| Formula | Symmetry | Case | Method | Remark | Surface energy per unit area [J/m2] |
|---|---|---|---|---|---|
| Li5Nb6O18 | P1 | (012) surface | r2SCAN | may be polar | 0.92 |
| Cu2GeSe3 | Cc | (110) surface | r2SCAN | - | 0.38 |
| ordered ZnTe0.5S0.5 | Cm | (40-1) surface | r2SCAN | may be polar | 0.45 |
| ScCuZn | Amm2 | (311) surface | r2SCAN | - | 1.58 |